DFT results

We ran r2SCAN on Ba3Pt2O9 [R-3c] and found that its ⟨V_Bader⟩(Ba) is 22.2 Å³, its ⟨V_Bader⟩(Pt) is 11.3 Å³ and its ⟨V_Bader⟩(O) is 12.6 Å³.